YScInN$_3$ (I4mm, no. 107), (110)-oriented surface, 7.0 Å thick
functional: PBEsol
surface energy: 1.01 J/m²

HfTiN$_2$ (P4/nmm, no. 129), (100)-oriented surface, 9.4 Å thick
functional: PBE
surface energy: 2.49 J/m²

HT-LCO, (11-20)-oriented surface, 8.4 Å film
functional: PBEsol
surface energy: 2.34 J/m²

Pd$_4$S (P$\bar{4}$2$_1$c, no. 114), (100)-oriented surface, 10.4 Å thick
functional: vdW-DF-cx
remark: doubtful: it includes the strain energy of another functional's geometry
surface energy: 1.85 J/m²

MoCoNiCu (I$\bar{4}$m2, no. 119), (100)-oriented surface, 5.4 Å thick
functional: PBE
surface energy: 2.46 J/m²

Ga$_2$Al$_3$Sb$_5$ (Cm, no. 8), (11$\bar{2}$0)-oriented surface, 8.7 Å thick
functional: r2SCAN
surface energy: 0.61 J/m²

HfTiH$_4$ (R$\bar{3}$m, no. 166), (11$\bar{2}$0)-oriented surface, 8.2 Å thick
functional: PET-MAD-S 1.6 (machine-learned potential)
surface energy: 1.79 J/m²

AlN (Fm$\bar{3}$m, no. 225), (001)-oriented surface, 6.1 Å thick
functional: PBE
remark: doubtful: it includes the strain energy of another functional's geometry
surface energy: 1.24 J/m²

LuOs$_2$Si$_2$ (I4/mmm, no. 139), (100)-oriented surface, 4.1 Å thick
functional: r²SCAN+rVV10
remark: doubtful: it includes the strain energy of another functional's geometry
surface energy: 2.75 J/m²

ZrTaN$_2$ (P$\bar{6}$m2, no. 187), (11$\bar{2}$0)-oriented surface, 4.6 Å thick
functional: PBE
surface energy: 2.29 J/m²

MgCdTe$_2$ (P3m1, no. 156), (11$\bar{2}$0)-oriented surface, 9.2 Å thick
functional: PBEsol
surface energy: 0.29 J/m²

Lu$_2$Pd$_2$Pb (P4/mbm, no. 127), (100)-oriented surface, 3.8 Å thick
functional: PBEsol
surface energy: 1.36 J/m²

NiAgCu$_2$ (P2$_1$/m, no. 11), (010)-oriented surface, 7.9 Å thick
functional: EAM (force field)
surface energy: 1.37 J/m²

ReFe$_3$ (P6$_3$/mmc, no. 194), (0001)-oriented surface, 8.0 Å thick
functional: PBEsol
remark: doubtful
surface energy: 3.42 J/m²

TlVO$_3$ (Pbcm, no. 57), (010)-oriented surface, 16.4 Å thick
functional: AM05
remark: doubtful: it includes the strain energy of another functional's geometry
surface energy: 0.19 J/m²

MgZnO$_2$ (R$\bar{3}$m, no. 166), (10$\bar{1}$0)-oriented surface, 3.5 Å thick
functional: rigid-ion Morse (force field)
surface energy: 1.82 J/m²

GaAl2N3 (P3m1), (11-20) surface, 9.4 Å film
functional: PBE
remark: doubtful: it includes the strain energy of another functional's geometry
surface energy: 2.12 J/m²

CoPtGeSi (Pmn21), (100) surface, 3.5 Å film
functional: PBEsol
surface energy: 1.58 J/m²

SnGeSb$_2$Te$_5$ (Cm, no. 8), (010)-oriented surface, 9.2 Å thick
functional: MACE-MPA-0 (machine-learned potential)
surface energy: 0.15 J/m²

AuAg (P$\bar{6}$m2, no. 187), (11$\bar{2}$0)-oriented surface, 5.8 Å thick
functional: MACE-MPA-0 (machine-learned potential)
surface energy: 0.80 J/m²

Ga3PSb2 (I-4m2), (100) surface, 8.5 Å film
functional: PET-OMAD-S+D3(BJ) (machine-learned potential)
surface energy: 0.83 J/m²

fcc Cu, (311)-oriented surface, 4.3 Å thick
functional: PET-MAD-S 1.6 (machine-learned potential)
surface energy: 1.87 J/m²
observed: Cu (Fm-3m): mean surface energy = 1.65 J/m²

PbSn (R$\bar{3}$m, no. 166), (11$\bar{2}$0)-oriented surface, 5.1 Å thick
functional: MACE-MPA-0 (machine-learned potential)
surface energy: 0.29 J/m²

PtNiSi$_2$ (Pmc2$_1$, no. 26), (010)-oriented surface, 17.6 Å thick
functional: PET-OMat-S (machine-learned potential)
surface energy: 1.84 J/m²